Calculated properties

| Formula | Method | Remark | Hf-Br bond length in the transition state (breaking bond) [Å] | ν‡ (magnitude of the imaginary frequency, fixed slab) [cm^-1] | net charge on the adsorbate at the saddle point (Bader partitioning) [e] | E_ZPE(TS) − E_ZPE(IS) [eV] |
|---|---|---|---|---|---|---|
| surface dissociation step Hf(NH)Br2* + * → Hf(NH)Br* + Br* on Hf/N-terminated HfN(100) | rev-vdW-DF2 | the program warned about an electronic state | 3.49 | 46 | -1.08 | 0.00 |